Relaxed structures from a DFT study of Bi on Si's site next to Te on Si's site in Si (Fd-3m)

They can include metastable forms and reference structures, such as a clean host or a free molecule. Learned potentials proposed many of the starting structures, and made any amorphous part.

A periodic cell (BiSi254Te, net moment 1 μB), relaxed in r2SCAN:
256
Lattice="-10.8885 10.8885 10.8885 10.8885 -10.8885 10.8885 10.8885 10.8885 -10.8885" pbc="T T T"
Si 9.527 9.527 -9.527
Si 10.893 8.171 -8.167
Si 8.166 10.887 -8.166
Si 9.535 6.814 -6.805
Si 6.812 14.963 -6.804
Si 8.161 8.17 -5.452
Si 5.444 5.452 -5.438
Si 13.607 8.164 -5.448
Si 8.17 13.605 -5.444
Si 5.452 16.305 -5.421
Si 6.808 6.811 -4.085
Si 12.247 6.798 -4.091
Si 4.083 9.528 -4.083
Si 9.513 9.531 -4.097
Si 6.796 12.249 -4.091
Si 4.079 14.958 -4.069
Si 4.091 4.153 -4.013
Si 13.608 5.411 -2.755
Si 5.444 2.728 -2.714
Si 8.162 5.441 -2.725
Si 2.715 5.489 -2.677
Si 5.443 8.169 -2.721
Si 10.865 8.158 -2.75
Si 2.723 10.888 -2.722
Si 8.15 10.889 -2.734
Si 5.44 13.602 -2.717
Si 2.721 16.32 -2.706
Si 4.084 1.364 -1.358
Si 9.535 1.361 -1.352
Si 14.969 1.359 -1.36
Si 20.411 1.36 -1.353
Si 1.361 4.088 -1.353
Si 6.808 4.082 -1.355
Si 12.248 4.075 -1.368
Si 17.698 4.075 -1.366
Si 9.523 6.802 -1.364
Si 14.987 6.751 -1.415
Si 1.362 9.53 -1.36
Si 6.802 9.529 -1.362
Si 12.234 9.506 -1.405
Si 4.082 12.244 -1.356
Si 9.509 12.253 -1.377
Si 1.361 14.964 -1.352
Si 6.799 14.97 -1.364
Si 4.081 17.693 -1.358
Si 1.358 20.414 -1.358
Si 4.085 6.832 -1.334
Si 13.531 8.028 -0.138
Si -0.001 -0.001 0.002
Si 5.441 -0.001 0.001
Si 10.893 -0.001 0.005
Si 16.316 0.001 0.016
Si 2.722 2.723 0.002
Si 8.161 2.714 0.004
Si 13.607 2.718 -0.002
Si 0.002 5.443 0.005
Si 5.443 5.445 0.003
Si 10.865 5.417 -0.008
Si 16.338 5.429 -0.005
Si 2.721 8.182 0.016
Si 8.159 8.162 -0.004
Si 0.003 10.891 -0.002
Si 5.443 10.887 0.003
Si 10.855 10.853 -0.048
Si 2.723 13.606 0.005
Si 8.158 13.616 0
Si 0.008 16.338 0.004
Si 5.441 16.333 0.001
Si 12.235 6.761 1.341
Si 4.075 -1.353 1.361
Si 9.527 -1.36 1.361
Si 14.963 -1.362 1.369
Si 1.366 1.356 1.36
Si 6.8 1.356 1.362
Si 12.25 1.36 1.363
Si 17.692 1.359 1.364
Si -1.34 4.062 1.363
Si 4.083 4.083 1.362
Si 9.513 4.069 1.365
Si 14.975 4.073 1.358
Si 1.362 6.806 1.364
Si 6.802 6.804 1.363
Si -1.351 9.524 1.358
Si 4.083 9.535 1.369
Si 9.511 9.527 1.361
Si 1.362 12.248 1.363
Si 6.802 12.252 1.36
Si -1.348 14.986 1.365
Si 4.082 14.971 1.361
Si 1.366 17.698 1.362
Si 5.428 -2.706 2.723
Si 10.887 -2.72 2.722
Si 16.329 -2.722 2.721
Si 2.72 0.001 2.723
Si 8.166 0 2.721
Si 13.609 0.001 2.724
Si 0.012 2.709 2.724
Si 5.439 2.717 2.721
Si 10.888 2.721 2.721
Si 16.335 2.718 2.725
Si -2.69 5.411 2.724
Si 2.723 5.444 2.722
Si 8.15 5.432 2.723
Si 13.615 5.434 2.718
Si 10.856 8.118 2.687
Si 0.003 8.164 2.725
Si 5.443 8.169 2.721
Si -2.712 10.884 2.718
Si 2.721 10.89 2.724
Si 8.158 10.894 2.728
Si 0.001 13.61 2.721
Si 5.442 13.611 2.722
Si -2.71 16.348 2.723
Si 2.722 16.332 2.721
Si 4.08 -4.082 4.081
Si 9.522 -4.075 4.083
Si 14.973 -4.08 4.086
Si 1.362 -1.359 4.082
Si 6.804 -1.359 4.081
Si 12.254 -1.362 4.078
Si 17.689 -1.36 4.078
Si -1.359 1.357 4.083
Si 4.081 1.36 4.082
Si 9.53 1.36 4.08
Si 14.969 1.36 4.082
Si 1.364 4.08 4.083
Si 6.796 4.075 4.083
Si 12.249 4.08 4.083
Si -1.353 6.799 4.085
Si 4.082 6.81 4.078
Si 9.509 6.789 4.087
Si 14.992 6.761 4.098
Si -4.039 9.507 4.098
Si 1.362 9.529 4.082
Si 6.802 9.526 4.086
Si -1.359 12.249 4.083
Si 4.084 12.244 4.078
Si 9.517 12.255 4.089
Si -4.068 14.99 4.087
Si 1.361 14.968 4.08
Si 6.797 14.976 4.083
Si 12.021 9.308 4.312
Si 10.885 -5.433 5.447
Si 8.167 -2.717 5.442
Si 13.611 -2.72 5.445
Si 0 -0.002 5.443
Si 5.446 0.003 5.441
Si 10.901 0.001 5.431
Si 16.328 -0.001 5.44
Si 2.723 2.722 5.443
Si 8.17 2.722 5.439
Si 13.612 2.721 5.444
Si 0.005 5.44 5.445
Si 5.44 5.449 5.436
Si 10.89 5.443 5.443
Si 2.723 8.171 5.44
Si 0.001 10.887 5.444
Si 5.442 10.888 5.445
Si -2.722 13.609 5.443
Si 2.72 13.598 5.431
Si 8.155 13.613 5.447
Si -0.001 16.329 5.439
Si 5.439 16.331 5.442
Si 13.646 8.118 5.477
Si -2.695 8.158 5.467
Si 8.158 8.166 5.45
Si -5.396 10.853 5.477
Si 10.795 10.884 5.538
Si 6.81 -4.088 6.797
Si 12.25 -4.075 6.81
Si 4.086 -1.365 6.795
Si 9.548 -1.359 6.784
Si 1.361 1.361 6.803
Si 6.811 1.363 6.797
Si 12.252 1.36 6.802
Si -1.36 4.082 6.805
Si 4.079 4.097 6.792
Si 9.528 4.082 6.804
Si -4.081 6.802 6.81
Si 1.361 6.814 6.798
Si 6.799 6.802 6.804
Si 12.246 6.789 6.824
Si -6.805 9.527 6.821
Si -1.348 9.531 6.82
Si 4.082 9.527 6.805
Si 1.361 12.246 6.802
Si 6.797 12.249 6.81
Si -4.068 12.253 6.824
Si -1.361 14.97 6.804
Si 4.08 14.95 6.784
Si 9.457 9.519 6.875
Si 8.199 0.002 8.134
Si 5.452 2.745 8.139
Si 10.885 -8.164 8.178
Si 8.168 -5.447 8.164
Si 5.449 -2.727 8.151
Si 10.891 -2.717 8.165
Si 2.726 -0.005 8.156
Si 0.001 2.72 8.166
Si 10.894 2.722 8.163
Si -2.72 5.441 8.17
Si 8.169 5.448 8.164
Si 2.721 5.46 8.154
Si -5.441 8.162 8.173
Si 0.008 8.17 8.172
Si 5.441 8.167 8.167
Si 10.882 8.166 8.174
Si -8.172 10.894 8.174
Si -2.71 10.889 8.182
Si 2.722 10.887 8.166
Si 8.121 10.895 8.211
Si -0.001 13.605 8.163
Si 5.439 13.608 8.165
Si 9.535 -4.088 9.522
Si 6.859 -1.377 9.473
Si 4.103 1.376 9.483
Si 9.535 1.363 9.521
Si 1.357 4.101 9.512
Si 6.808 4.087 9.525
Si -1.36 6.811 9.525
Si 4.081 6.808 9.526
Si 9.529 6.802 9.533
Si -4.082 9.529 9.531
Si 1.366 9.528 9.532
Si 6.778 9.525 9.554
Si 5.582 0.079 10.75
Si 2.757 2.754 10.84
Si 8.167 -8.169 10.894
Si 8.181 -2.727 10.883
Si 8.194 2.745 10.88
Si -0.006 5.452 10.888
Si 5.448 5.451 10.885
Si -8.166 8.169 10.889
Si -2.723 8.169 10.889
Si 2.723 8.167 10.891
Si 8.165 8.167 10.891
Si 1.132 1.589 12.03
Si 6.859 -4.138 12.234
Si 6.849 1.376 12.229
Si 4.083 4.099 12.249
Si -1.431 4.153 12.242
Si -4.111 6.832 12.247
Si 1.358 6.808 12.248
Si 6.806 6.808 12.251
Bi 3.978 -1.256 12.355
Si -0.094 2.815 13.606
Si 5.492 2.754 13.575
Si -2.768 5.489 13.617
Si 2.716 5.452 13.616
Si 5.582 -2.86 13.689
Te 2.143 0.579 14.19
Si 1.355 4.093 14.978
Si 4.302 1.589 15.2
Si 2.726 2.815 16.426
Si 1.355 1.367 17.704
Si -1.359 4.081 17.691
